SiH2I2 adsorbed on Si-terminated NiSi2(111) was studied in rev-vdW-DF2, where its d(I–Si) in the adsorbate equals 2.46 Å and its d(Si–H) in the adsorbate equals 1.49 Å.